Relaxed structures from a DFT study of Mn on In's site in In3AlAs4 (P-43m)

They can include metastable forms and reference structures, such as a clean host or a free molecule. Learned potentials proposed many of the starting structures, and made any amorphous part.

A periodic cell (Al6As24In17Mn, charge +4), relaxed in r2SCAN+rVV10:
48
Lattice="-5.9727 -5.9727 5.9727 -5.9727 5.9727 5.9727 -5.9727 0 -11.9455" pbc="T T T"
As -7.2 1.656 -7.602
As -10.504 -1.406 -7.413
In -8.959 -2.952 -5.979
Al -5.906 0.027 -6.017
In -8.953 3.024 -5.97
Al -11.904 -0.039 -5.935
As -7.347 -1.397 -4.59
As -10.488 1.408 -4.557
As -4.556 1.485 -4.568
As -13.368 4.535 -4.527
As -10.719 -4.308 -4.338
As -13.163 -1.601 -4.334
Mn -11.942 -2.984 -2.979
In -8.952 -0.056 -3.022
In -2.978 0.032 -2.984
In -11.935 2.962 -2.998
In -14.943 -0.049 -2.949
In -5.989 2.969 -2.944
As -10.729 -1.592 -1.618
As -10.519 4.536 -1.455
As -4.534 -1.415 -1.448
As -13.39 1.424 -1.418
As -7.43 1.382 -1.429
In -8.946 -2.995 -0.053
Al -11.991 -0.04 -0.033
Al -5.97 -0.005 -0.003
Al -0.061 0.037 0.045
In -8.949 2.981 -0.004
As -7.405 -1.431 1.397
As -10.489 1.362 1.366
As -7.408 4.547 1.444
As -13.384 -1.41 1.45
As -4.576 1.458 1.466
In -5.944 -2.992 2.938
In -2.98 0.013 2.938
In -11.871 2.963 2.926
In -14.926 0.022 3.037
In -8.96 -0.041 2.995
In -6.038 2.962 3.045
As -13.329 1.463 4.514
As -7.377 -4.478 4.56
As -10.513 -1.44 4.576
As -7.423 1.367 4.606
As -4.598 4.58 4.595
In -8.971 -2.998 6.019
Al -11.951 -0.009 5.974
In -8.976 2.983 5.968
As -10.486 1.383 7.396

A periodic cell (Al6As24In17Mn, charge +4, atomic moments summing to 2.5 μB), relaxed in r2SCAN+rVV10:
48
Lattice="-5.9727 -5.9727 5.9727 -5.9727 5.9727 5.9727 -5.9727 0 -11.9455" pbc="T T T"
As -7.275 1.537 -7.488
As -10.483 -1.386 -7.399
In -8.975 -3.008 -5.959
Al -5.909 0.013 -5.999
In -8.941 2.968 -5.991
Al -11.896 -0.007 -5.938
As -7.387 -1.398 -4.585
As -10.491 1.442 -4.537
As -4.546 1.465 -4.545
As -10.651 -4.424 -4.447
As -13.23 -1.532 -4.443
Mn -11.95 -2.985 -2.975
In -14.908 -0.041 -2.96
In -8.967 -0.043 -3.01
In -2.986 0.008 -2.988
In -11.939 2.993 -2.99
In -5.994 2.982 -2.974
As -10.659 -1.523 -1.525
As -16.504 -1.386 -1.385
As -4.541 -1.426 -1.435
As -7.425 1.392 -1.438
As -13.39 1.452 -1.437
As -10.504 4.534 -1.431
In -8.969 -2.992 -0.044
Al -11.993 -0.001 -0.034
Al -5.971 0.002 -0.005
Al -0.064 0.025 0.028
In -8.943 2.973 -0.003
As -13.407 -1.379 1.431
As -7.405 -1.438 1.402
As -10.506 1.385 1.391
As -4.559 1.442 1.442
As -7.4 4.544 1.442
In -2.957 0.025 2.95
In -5.941 -2.995 2.967
In -14.964 0.037 3.021
In -8.959 -0.028 2.983
In -11.917 2.967 2.952
In -5.991 2.97 3.024
As -7.398 -4.504 4.54
As -13.35 1.438 4.535
As -10.511 -1.432 4.569
As -7.403 1.38 4.575
In -8.947 -2.991 6.007
Al -11.945 -0.001 5.986
In -8.966 2.971 5.968
As -10.48 1.389 7.409
As -7.407 4.533 7.403

A periodic cell (Al6As24In17Mn, charge +2, atomic moments summing to 2.5 μB), relaxed in r2SCAN+rVV10:
48
Lattice="-5.9727 -5.9727 5.9727 -5.9727 5.9727 5.9727 -5.9727 0 -11.9455" pbc="T T T"
In -8.916 0.036 -8.998
As -7.284 1.529 -7.483
In -8.98 -2.968 -5.973
Al -11.89 0 -5.976
Al -5.927 0.021 -5.978
In -8.935 3.008 -5.975
As -7.4 -1.414 -4.573
As -10.646 -4.432 -4.451
As -13.226 -1.532 -4.466
As -10.491 1.433 -4.546
As -4.551 1.457 -4.526
Mn -11.949 -2.981 -2.973
In -14.907 -0.039 -2.968
In -8.974 -0.038 -3.003
In -2.984 -0.002 -2.989
In -11.941 2.991 -2.988
In -5.994 2.987 -2.955
As -10.662 -1.523 -1.5
As -16.491 -1.406 -1.396
As -4.541 -1.432 -1.439
As -13.392 1.438 -1.425
As -7.433 1.394 -1.43
As -10.514 4.539 -1.422
In -8.966 -3.012 -0.02
Al -11.999 0.004 0.008
Al -5.972 -0.007 -0.01
Al -0.047 0.024 0.008
In -8.946 2.976 0.011
As -7.413 -1.434 1.402
As -10.509 1.401 1.41
As -4.558 1.435 1.436
As -7.396 4.54 1.441
As -13.403 -1.402 1.462
In -5.941 -2.99 2.948
In -14.973 0.042 3.024
In -8.955 -0.021 2.984
In -11.932 2.985 2.956
In -5.976 2.987 3.014
As -7.39 -4.515 4.522
As -4.516 -1.406 4.515
As -13.353 1.436 4.536
As -10.501 -1.432 4.567
As -7.396 1.398 4.561
In -8.949 -3.012 5.987
Al -11.944 -0.008 5.983
In -8.965 2.971 5.954
As -10.476 1.389 7.4
As -7.401 4.534 7.394

A periodic cell (Al6As24In17Mn, atomic moments summing to 3.8 μB), relaxed in r2SCAN+rVV10 with forces of up to 0.18 eV/Å left:
48
Lattice="-5.9727 -5.9727 5.9727 -5.9727 5.9727 5.9727 -5.9727 0 -11.9455" pbc="T T T"
In -8.864 0.032 -8.963
As -7.239 1.484 -7.449
In -9.037 -2.998 -5.958
Al -11.913 0.028 -5.998
In -8.877 2.975 -5.989
Al -5.987 -0.02 -5.94
As -10.486 1.451 -4.561
As -10.673 -4.486 -4.49
As -13.195 -1.47 -4.503
As -7.451 -1.444 -4.533
As -4.562 1.429 -4.519
Mn -11.948 -2.984 -2.985
In -5.998 -2.988 -2.978
In -14.856 -0.039 -3.01
In -9.032 -0.042 -2.967
In -2.983 0.004 -2.986
In -11.943 2.986 -2.986
In -5.99 2.99 -2.955
As -10.696 -1.472 -1.469
As -16.434 -1.441 -1.438
As -4.548 -1.429 -1.433
As -7.43 1.397 -1.426
As -13.401 1.452 -1.411
As -10.525 4.529 -1.398
In -9.035 -2.975 -0.029
Al -11.979 0.027 0.028
Al -5.964 0.003 0.006
In -8.951 2.974 0.012
As -7.42 -1.437 1.403
As -10.52 1.432 1.446
As -4.501 1.433 1.426
As -7.394 4.54 1.434
As -13.395 -1.396 1.475
In -5.947 -2.982 2.955
In -15.02 0.032 2.987
In -8.957 -0.01 2.986
In -5.939 2.986 2.978
As -7.375 -4.544 4.52
As -4.519 -1.393 4.501
As -13.413 1.433 4.546
As -7.392 1.433 4.524
As -10.496 -1.434 4.571
In -8.879 -2.976 5.998
Al -11.954 0.003 5.97
In -8.964 2.974 5.956
As -10.486 1.4 7.397
As -7.387 4.527 7.37
Al -11.923 -0.018 11.917

A periodic cell (Al6As24In17Mn, charge -2, atomic moments summing to 3.9 μB), relaxed in r2SCAN+rVV10 with forces of up to 0.21 eV/Å left:
48
Lattice="-5.9727 -5.9727 5.9727 -5.9727 5.9727 5.9727 -5.9727 0 -11.9455" pbc="T T T"
In -8.91 0.041 -8.911
As -7.275 1.485 -7.474
As -10.486 -1.419 -7.39
Al -5.998 0.005 -5.974
In -8.897 2.945 -6.036
In -9.005 -3.042 -5.926
Al -11.933 -0.02 -5.945
As -10.482 1.439 -4.56
As -4.541 1.437 -4.55
As -10.625 -4.5 -4.475
As -13.232 -1.512 -4.477
As -7.429 -1.43 -4.542
Mn -11.931 -3 -2.989
In -5.992 -2.975 -2.989
In -9.016 -0.047 -2.953
In -2.996 0.002 -2.987
In -11.945 2.975 -2.995
As -10.64 -1.492 -1.493
As -16.459 -1.429 -1.433
As -4.557 -1.427 -1.416
As -13.392 1.432 -1.429
As -7.406 1.418 -1.44
As -10.52 4.54 -1.417
In -8.998 -2.935 -0.053
Al -17.892 0.001 0.004
Al -11.945 -0.009 -0.024
Al -5.976 0.02 0.019
In -8.955 2.981 0.001
As -13.391 -1.42 1.418
As -7.414 -1.421 1.424
As -1.434 -1.421 1.426
As -10.527 1.432 1.434
As -4.524 1.439 1.444
As -7.396 4.551 1.424
In -14.982 0.014 2.944
In -11.949 -2.969 2.986
In -5.965 -2.974 2.996
In -8.96 0.018 2.994
In -5.958 2.997 2.993
As -7.404 -4.555 4.547
As -13.402 1.431 4.526
As -10.501 -1.424 4.567
As -7.384 1.429 4.554
In -8.902 -2.953 6.023
Al -11.95 0.026 5.959
In -8.96 2.981 5.977
As -10.515 1.421 7.407
In -8.899 -0.052 8.899

A periodic cell (Al6As24In17Mn, charge -4, atomic moments summing to 3.1 μB), relaxed in r2SCAN+rVV10 with forces of up to 0.13 eV/Å left:
48
Lattice="-5.9727 -5.9727 5.9727 -5.9727 5.9727 5.9727 -5.9727 0 -11.9455" pbc="T T T"
In -8.907 0.022 -8.922
As -10.509 -1.419 -7.396
As -7.295 1.468 -7.44
In -9.008 -3.054 -5.958
Al -11.94 -0.026 -5.957
Al -6.005 -0.003 -5.955
In -8.9 2.944 -6.008
As -10.493 1.421 -4.562
As -10.65 -4.469 -4.495
As -13.184 -1.513 -4.454
As -7.457 -1.437 -4.544
As -4.543 1.399 -4.545
In -6.016 -2.97 -2.989
In -2.983 -0.008 -2.979
In -11.945 2.96 -2.996
Mn -11.911 -2.99 -2.931
In -9.021 -0.038 -2.94
As -10.611 -1.468 -1.441
As -16.444 -1.437 -1.432
As -4.571 -1.418 -1.422
As -13.39 1.405 -1.435
As -7.394 1.421 -1.446
As -10.54 4.544 -1.412
In -9.004 -2.975 -0.037
Al -17.883 -0.005 -0.003
Al -11.955 0.008 -0.012
Al -5.976 0.024 0.021
In -8.951 2.993 -0.02
As -13.389 -1.407 1.421
As -7.419 -1.414 1.413
As -4.495 1.437 1.423
As -10.534 1.455 1.436
As -7.389 4.549 1.426
In -15.015 0.022 2.922
In -11.924 -2.957 2.976
In -5.977 -2.961 2.985
In -8.974 0.009 2.995
In -5.936 2.994 2.979
As -7.387 -4.566 4.547
As -13.413 1.413 4.522
As -7.383 1.432 4.538
As -10.51 -1.413 4.597
In -8.852 -2.921 6.01
Al -11.952 0.037 5.967
In -8.967 2.994 5.963
As -10.523 1.437 7.401
As -7.398 4.548 7.383
In -8.9 -0.064 8.869

A periodic cell (Al6As24In17Mn, charge -3, atomic moments summing to 3.5 μB), relaxed in r2SCAN+rVV10:
48
Lattice="-5.9727 -5.9727 5.9727 -5.9727 5.9727 5.9727 -5.9727 0 -11.9455" pbc="T T T"
In -8.902 0.025 -8.922
As -10.487 -1.42 -7.392
As -7.302 1.461 -7.435
Al -11.93 -0.016 -5.958
Al -5.997 -0.007 -5.958
In -8.905 2.946 -6.029
In -9.018 -3.062 -5.937
As -10.487 1.427 -4.556
As -4.53 1.417 -4.554
As -10.649 -4.48 -4.479
As -13.215 -1.516 -4.491
As -7.444 -1.443 -4.545
In -6.013 -2.979 -2.981
In -2.983 -0.014 -2.985
In -11.945 2.951 -2.985
Mn -11.951 -3.008 -2.946
In -9.005 -0.042 -2.943
As -10.618 -1.476 -1.468
As -16.451 -1.421 -1.435
As -4.574 -1.417 -1.422
As -13.395 1.409 -1.419
As -7.397 1.448 -1.448
As -10.527 4.551 -1.425
In -8.995 -2.957 -0.06
Al -17.889 0.011 -0.005
Al -11.943 -0.006 -0.008
Al -5.987 0.027 0.007
In -8.961 3.004 -0.002
As -13.384 -1.427 1.417
As -7.425 -1.412 1.41
As -10.529 1.449 1.441
As -4.516 1.419 1.435
As -7.377 4.544 1.429
In -14.993 0.023 2.921
In -11.914 -2.954 2.971
In -5.979 -2.946 2.993
In -8.965 0.014 2.987
In -5.938 2.987 2.995
As -7.404 -4.545 4.544
As -13.406 1.402 4.535
As -7.387 1.43 4.544
As -10.495 -1.414 4.583
In -8.898 -2.953 6.03
Al -11.941 0.026 5.971
In -8.96 2.999 5.959
As -10.522 1.452 7.411
As -7.394 4.544 7.395
In -8.892 -0.049 8.872

A periodic cell (Al6As24In17Mn, charge -1, atomic moments summing to 4.4 μB), relaxed in r2SCAN+rVV10 with forces of up to 0.11 eV/Å left:
48
Lattice="-5.9727 -5.9727 5.9727 -5.9727 5.9727 5.9727 -5.9727 0 -11.9455" pbc="T T T"
In -8.909 0.021 -8.928
As -7.308 1.483 -7.462
As -10.503 -1.419 -7.405
Al -11.954 -0.009 -5.961
Al -6.006 0.007 -5.978
In -8.914 2.947 -6.001
In -9 -3.025 -5.948
As -10.606 -4.488 -4.483
As -13.279 -1.483 -4.498
As -7.429 -1.433 -4.543
As -10.502 1.432 -4.548
As -4.548 1.429 -4.542
Mn -11.94 -2.976 -2.982
In -5.994 -2.982 -2.984
In -14.882 -0.034 -3.021
In -9.002 -0.034 -2.954
In -2.985 0.005 -2.987
In -11.943 2.983 -2.987
In -5.981 2.99 -2.986
As -10.605 -1.477 -1.471
As -16.457 -1.429 -1.43
As -4.545 -1.429 -1.429
As -13.383 1.433 -1.425
As -7.408 1.419 -1.431
As -10.519 4.546 -1.421
In -9.001 -2.956 -0.027
Al -17.883 0.008 0.007
Al -11.934 -0.008 -0.009
Al -5.965 0.01 0.011
In -8.96 2.983 -0.002
As -13.384 -1.422 1.433
As -7.404 -1.434 1.424
As -10.52 1.435 1.438
As -4.512 1.43 1.433
As -7.397 4.542 1.431
In -5.959 -2.984 2.987
In -14.977 0.021 2.952
In -8.957 0 2.987
In -5.945 2.991 2.986
As -7.393 -4.546 4.541
As -13.403 1.43 4.54
As -7.393 1.434 4.536
As -10.511 -1.432 4.552
In -8.913 -2.957 5.998
Al -11.953 0.01 5.964
In -8.955 2.982 5.972
As -10.506 1.419 7.403
As -7.395 4.543 7.393

A periodic cell (Al6As24In17Mn, charge +1, atomic moments summing to 3.2 μB), relaxed in r2SCAN+rVV10:
48
Lattice="-5.9727 -5.9727 5.9727 -5.9727 5.9727 5.9727 -5.9727 0 -11.9455" pbc="T T T"
In -8.875 0.071 -8.987
As -10.457 -1.396 -7.448
As -7.286 1.557 -7.425
In -8.965 -2.993 -6.004
Al -11.89 -0.012 -5.993
Al -5.953 0.029 -5.952
In -8.95 2.987 -5.946
As -7.419 -1.425 -4.565
As -13.355 4.555 -4.559
As -10.646 -4.421 -4.526
As -13.225 -1.543 -4.52
As -10.51 1.419 -4.529
As -4.554 1.45 -4.511
Mn -11.928 -2.995 -2.979
In -5.977 -2.983 -2.991
In -14.863 -0.083 -2.989
In -9.02 -0.082 -2.983
In -2.984 -0.004 -2.99
In -11.945 2.997 -2.985
In -6.012 2.989 -2.955
As -10.678 -1.525 -1.438
As -16.473 -1.431 -1.415
As -4.537 -1.435 -1.428
As -13.374 1.418 -1.438
As -7.451 1.381 -1.439
As -10.53 4.561 -1.419
In -8.978 -2.988 0.01
Al -11.99 -0.001 0.035
Al -5.972 -0.005 -0.007
In -8.961 2.978 -0.006
As -7.402 -1.426 1.422
As -10.521 1.421 1.427
As -4.535 1.436 1.419
As -7.402 4.531 1.431
As -13.427 -1.395 1.481
In -5.927 -2.983 2.951
In -8.959 -0.005 2.989
In -15.01 0.076 3.002
In -5.964 2.979 2.992
As -7.382 -4.527 4.505
As -10.514 -1.43 4.556
As -13.383 1.442 4.551
As -7.39 1.409 4.557
Al -5.981 -5.951 5.943
In -8.933 -3 5.957
Al -11.947 -0.002 5.982
In -8.954 2.976 5.974
As -10.462 1.38 7.412

A periodic cell (Al12As48In35Mn, atomic moments summing to 3.8 μB), relaxed in r2SCAN+rVV10:
96
Lattice="5.9727 11.9455 5.9727 5.9727 5.9727 -11.9455 -5.9727 11.9455 -5.9727" pbc="T T T"
As 1.311 19.371 -16.451
In 2.95 17.952 -14.957
In 0.007 14.929 -14.938
As 1.444 16.482 -13.383
As 4.519 19.354 -13.375
As 4.518 25.291 -13.379
In -2.971 14.931 -11.957
In 2.998 14.925 -11.952
Al 5.952 17.924 -11.95
In 2.939 20.938 -11.976
In 3.047 8.997 -11.928
Al 0.019 11.936 -11.946
Al 5.962 11.945 -11.944
Al 0.023 17.904 -11.941
Al 5.966 23.88 -11.949
As 4.661 10.461 -10.461
As 1.448 13.359 -10.511
As -1.422 16.485 -10.513
As 4.535 16.496 -10.512
As 1.437 19.348 -10.515
As 4.529 22.459 -10.526
In 3.052 6.019 -8.959
Mn 5.985 8.944 -8.973
In 0.025 8.96 -8.964
In 3.052 11.93 -8.981
In 5.973 14.938 -8.958
In 0.003 20.903 -8.962
In 5.972 20.913 -8.958
In 2.992 23.901 -8.965
In 8.893 11.919 -8.944
In 0.004 14.921 -8.946
In 2.991 17.932 -8.945
As 4.685 7.438 -7.452
As 7.28 10.455 -7.456
As 1.459 10.526 -7.419
As -1.452 13.372 -7.381
As 4.555 13.383 -7.39
As 1.426 16.495 -7.397
As 7.411 16.499 -7.41
As 4.561 19.35 -7.388
As 1.436 22.465 -7.409
As 7.425 22.464 -7.407
As 4.562 25.313 -7.401
Al 0.023 5.976 -5.981
In 3.058 8.968 -6.022
Al 0.012 11.942 -5.98
Al 5.992 11.945 -5.974
In 2.994 14.943 -5.971
In 8.958 14.927 -5.979
Al -0.018 17.907 -5.965
Al 6 17.925 -5.964
In 2.987 20.903 -5.972
In -3.039 14.926 -5.941
As 1.466 7.422 -4.581
As -1.439 10.534 -4.555
As 1.424 13.388 -4.55
As 10.518 16.483 -4.555
As 1.416 19.347 -4.551
As 7.437 19.366 -4.553
As 4.55 10.534 -4.537
As 7.399 13.387 -4.542
As -1.463 16.489 -4.534
As 4.551 16.509 -4.542
As 4.553 22.462 -4.546
In -2.98 5.987 -2.995
In 2.996 5.982 -2.993
In 0.015 8.981 -3.012
In 2.989 11.97 -2.987
In -0.019 14.931 -2.985
In 5.989 14.956 -2.983
In 2.987 17.932 -2.986
In -0.027 20.887 -2.991
In 2.987 23.889 -2.997
As 1.427 22.448 -1.451
As 1.425 4.554 -1.439
As -1.406 7.411 -1.449
As 4.543 7.406 -1.423
As 1.427 10.539 -1.437
As 4.562 13.387 -1.425
As 1.428 16.493 -1.442
As 7.442 16.519 -1.443
As 4.564 19.35 -1.434
In 2.982 8.971 -0.005
Al 5.981 11.94 -0.003
In 2.989 14.939 -0.006
In 2.993 20.901 -0.012
Al 0.003 23.875 -0.017
As 1.42 7.412 1.417
As 4.536 10.527 1.425
As 1.415 13.387 1.412
As 7.406 13.379 1.414
As 4.554 16.5 1.419
As 1.426 19.347 1.409
In 2.978 11.967 2.975
In 5.977 14.931 2.98
As 4.548 13.373 4.536

A periodic cell (Al12As48In35Mn, charge -1, atomic moments summing to 4.4 μB), relaxed in r2SCAN+rVV10:
96
Lattice="5.9727 11.9455 5.9727 5.9727 5.9727 -11.9455 -5.9727 11.9455 -5.9727" pbc="T T T"
As 1.343 19.397 -16.452
In 2.984 11.956 -14.925
In -0.001 14.94 -14.932
As 1.431 16.501 -13.382
As 4.525 19.347 -13.372
As 4.538 25.309 -13.373
In 2.981 14.93 -11.956
Al -0.02 17.921 -11.956
In 2.945 20.94 -11.985
In 3.03 8.994 -11.91
Al 0.007 11.939 -11.943
Al 5.955 11.923 -11.928
Al 5.959 17.916 -11.949
Al 5.969 23.885 -11.941
As 4.629 10.47 -10.462
As 1.434 13.368 -10.515
As -1.429 16.486 -10.509
As 4.536 16.488 -10.513
As 7.391 19.347 -10.523
As 1.425 19.351 -10.531
As 4.532 22.458 -10.522
Mn 5.968 8.949 -8.961
In 0.018 8.958 -8.957
In 3.029 11.918 -8.993
In -2.982 11.951 -8.955
In -0.001 14.921 -8.955
In 5.971 14.922 -8.957
In 2.981 17.931 -8.962
In 8.961 17.933 -8.952
In 5.971 20.909 -8.956
In 2.989 23.902 -8.964
In 3.028 6.016 -8.925
In 8.916 11.917 -8.923
As 7.312 10.468 -7.461
As 4.632 7.446 -7.441
As 1.455 10.517 -7.408
As -1.426 13.373 -7.387
As 4.549 13.365 -7.395
As 1.428 16.492 -7.404
As 7.405 16.49 -7.406
As 4.552 19.344 -7.394
As 10.522 19.346 -7.388
As 1.431 22.465 -7.41
As 7.411 22.458 -7.397
As 4.551 25.32 -7.396
In 2.987 2.988 -5.973
Al 0.006 5.963 -5.966
In 3.028 8.923 -6.008
In -2.98 8.961 -5.975
Al -5.948 11.95 -5.958
Al 0.01 11.929 -5.98
Al 5.996 11.922 -5.985
In 2.991 14.926 -5.978
In 8.967 14.932 -5.967
Al -0.013 17.901 -5.966
Al 5.987 17.916 -5.963
In 2.987 20.904 -5.973
In -3.023 14.894 -5.943
As 1.432 7.41 -4.557
As 1.418 19.346 -4.552
As -1.435 10.529 -4.541
As 4.538 10.52 -4.549
As 1.419 13.379 -4.548
As 7.394 13.38 -4.549
As -1.457 16.49 -4.54
As 4.542 16.495 -4.542
As 10.513 16.502 -4.541
As 7.419 19.352 -4.548
As 4.545 22.462 -4.54
In 0 2.984 -2.975
In 2.98 5.973 -2.987
In -0.002 8.961 -2.994
In 5.97 8.956 -2.996
In 2.987 11.949 -2.992
In -3.025 11.986 -3.025
In -0.021 14.929 -2.986
In 5.98 14.938 -2.981
In 2.986 17.927 -2.984
In -0.008 20.897 -2.982
As 1.432 4.546 -1.425
As -1.417 7.402 -1.425
As 4.547 7.4 -1.427
As 1.426 10.524 -1.433
As 4.55 13.374 -1.425
As 1.425 16.491 -1.435
As 7.412 16.503 -1.436
As 4.555 19.345 -1.425
As 1.429 22.459 -1.438
In 2.98 8.954 0.001
Al 5.974 11.936 0.002
In 2.984 14.931 0
As 1.425 7.397 1.425
As 4.536 10.519 1.431
As 7.397 13.375 1.425
As 4.538 16.491 1.435
As 1.425 19.352 1.422

A periodic cell (Al12As48In35Mn, charge +1, atomic moments summing to 3.2 μB), relaxed in r2SCAN+rVV10 with forces of up to 0.11 eV/Å left:
96
Lattice="5.9727 11.9455 5.9727 5.9727 5.9727 -11.9455 -5.9727 11.9455 -5.9727" pbc="T T T"
As 1.325 19.409 -16.426
In 2.946 17.96 -14.951
In 0.006 14.937 -14.935
As 1.441 16.49 -13.378
As 4.527 19.348 -13.373
As 4.511 25.293 -13.38
In -2.977 14.942 -11.953
In 2.953 20.923 -11.963
Al 5.963 23.884 -11.953
Al 5.966 5.985 -11.948
In 3.023 8.996 -11.933
Al 0.01 11.946 -11.946
Al 5.952 11.944 -11.946
In 2.991 14.93 -11.948
Al 0.021 17.913 -11.935
Al 5.958 17.919 -11.944
As 4.655 10.457 -10.45
As 1.44 13.366 -10.508
As 7.383 13.38 -10.523
As -1.43 16.496 -10.511
As 4.532 16.496 -10.507
As 1.434 19.352 -10.505
As 4.53 22.466 -10.52
In 3.041 6.035 -8.966
In 0.007 8.969 -8.96
Mn 5.96 8.957 -8.963
In 3.028 11.928 -8.981
In 8.892 11.914 -8.96
In 5.964 14.935 -8.956
In 8.947 17.937 -8.968
In 5.973 20.91 -8.958
In 2.988 23.906 -8.957
In -0.003 14.932 -8.949
In 2.987 17.929 -8.943
In 0.002 20.905 -8.947
As 7.289 10.436 -7.455
As 4.684 7.463 -7.439
As 1.446 10.528 -7.414
As -1.456 13.376 -7.384
As 4.544 13.375 -7.395
As 1.426 16.492 -7.393
As 7.405 16.5 -7.406
As 4.553 19.354 -7.389
As 1.435 22.471 -7.402
As 7.418 22.474 -7.404
As 4.557 25.327 -7.399
Al 0.012 5.98 -5.983
In -2.986 8.97 -5.986
In 3.024 8.97 -6.004
Al -0.001 11.95 -5.975
Al 5.957 11.931 -5.972
In -3.031 14.941 -5.953
In 2.982 14.936 -5.965
In 8.949 14.933 -5.979
Al -0.012 17.915 -5.964
Al 5.984 17.925 -5.967
In 2.986 20.911 -5.969
As 1.449 7.415 -4.57
As 7.397 13.372 -4.555
As -1.447 10.536 -4.547
As 4.539 10.519 -4.526
As 1.42 13.378 -4.543
As -1.452 16.489 -4.534
As 4.547 16.5 -4.542
As 10.519 16.492 -4.549
As 1.419 19.352 -4.546
As 7.422 19.369 -4.55
As 4.546 22.471 -4.543
In -2.988 5.994 -3.002
In 2.987 5.986 -2.986
In 0.004 8.982 -3.004
In 2.984 11.966 -2.976
In -0.015 14.933 -2.981
In 5.986 14.953 -2.986
In 2.982 17.931 -2.985
In -0.027 20.898 -2.987
In 2.978 23.902 -2.999
As 1.416 4.555 -1.436
As -1.42 7.411 -1.444
As 4.54 7.402 -1.418
As 1.424 10.529 -1.429
As 4.559 13.386 -1.427
As 1.425 16.493 -1.439
As 7.443 16.526 -1.447
As 4.553 19.352 -1.436
As 1.419 22.468 -1.439
In 2.979 8.962 -0.001
Al 5.976 11.943 -0.001
In 2.99 14.943 -0.006
As 4.532 10.527 1.429
As 1.418 13.387 1.415
As 7.399 13.386 1.412
As 4.546 16.507 1.419
As 1.419 19.357 1.407
In 5.971 14.939 2.973
As 4.544 13.387 4.538

A periodic cell (Al6As24In17Mn, charge +1, net moment 3 μB), relaxed in HSE06 with forces of up to 0.17 eV/Å left:
48
Lattice="-5.9727 -5.9727 5.9727 -5.9727 5.9727 5.9727 -5.9727 0 -11.9455" pbc="T T T"
In -8.878 0.064 -8.999
As -10.456 -1.394 -7.45
As -7.306 1.534 -7.402
As -10.498 4.531 -7.395
In -8.962 -2.99 -6.006
Al -11.893 -0.004 -6
Al -5.949 0.022 -5.94
In -8.952 2.992 -5.939
As -7.42 -1.435 -4.557
As -10.631 -4.442 -4.547
As -13.254 -1.52 -4.54
As -10.515 1.424 -4.53
As -4.549 1.449 -4.501
Mn -11.928 -2.998 -2.982
In -5.97 -2.983 -2.986
In -14.871 -0.067 -2.981
In -9.013 -0.068 -2.988
In -2.983 -0.012 -2.991
In -11.945 3 -2.984
In -6.013 2.988 -2.956
As -10.657 -1.508 -1.422
As -4.536 -1.435 -1.427
As -13.369 1.425 -1.436
As -7.447 1.384 -1.432
As -10.53 4.554 -1.415
In -8.975 -2.992 0.017
Al -11.985 0.007 0.041
Al -5.97 -0.007 -0.001
In -8.958 2.98 -0.003
As -7.404 -1.429 1.427
As -10.513 1.427 1.432
As -4.535 1.442 1.422
As -7.401 4.531 1.429
As -13.424 -1.392 1.483
In -5.928 -2.983 2.952
In -8.959 -0.005 2.989
In -15.006 0.069 3.011
In -5.97 2.98 2.987
As -7.386 -4.53 4.496
As -13.384 1.449 4.548
As -10.513 -1.434 4.551
As -7.397 1.414 4.553
Al -5.982 -5.958 5.932
In -8.937 -3.007 5.948
Al -11.948 -0.003 5.976
In -8.957 2.977 5.972
As -10.466 1.384 7.407
As -7.38 4.548 7.38

A periodic cell (Al6As24In17Mn, net moment 4 μB), relaxed in HSE06 with forces of up to 0.13 eV/Å left:
48
Lattice="-5.9727 -5.9727 5.9727 -5.9727 5.9727 5.9727 -5.9727 0 -11.9455" pbc="T T T"
In -8.877 0.026 -8.959
As -7.265 1.463 -7.429
In -9.027 -3.003 -5.957
In -8.887 2.972 -5.988
Al -5.986 -0.025 -5.936
As -10.489 1.45 -4.557
As -10.647 -4.507 -4.508
As -13.226 -1.444 -4.526
As -7.451 -1.448 -4.528
As -4.559 1.429 -4.519
Mn -11.949 -2.98 -2.986
In -6 -2.989 -2.974
In -14.865 -0.03 -3.009
In -9.024 -0.034 -2.969
In -2.982 0.002 -2.986
In -11.942 2.987 -2.986
In -5.986 2.989 -2.958
As -16.435 -1.445 -1.445
As -10.666 -1.448 -1.444
As -4.545 -1.432 -1.435
As -7.427 1.403 -1.428
As -13.399 1.452 -1.417
As -10.522 4.532 -1.406
In -9.027 -2.979 -0.023
Al -11.979 0.035 0.036
Al -5.964 0.001 0.004
In -8.953 2.976 0.009
As -7.42 -1.439 1.407
As -4.5 1.432 1.425
As -7.396 4.536 1.436
As -13.393 -1.408 1.469
As -10.516 1.44 1.453
In -5.951 -2.981 2.958
In -15.007 0.026 2.982
In -8.957 -0.01 2.986
In -5.938 2.985 2.973
As -7.377 -4.544 4.521
As -4.521 -1.405 4.509
As -13.412 1.431 4.546
As -7.397 1.442 4.518
As -10.496 -1.435 4.566
Al -5.942 0.036 5.939
In -8.886 -2.978 5.992
Al -11.953 0.001 5.973
In -8.962 2.977 5.961
As -10.49 1.407 7.398
As -7.389 4.531 7.378
Al -11.922 -0.022 11.914
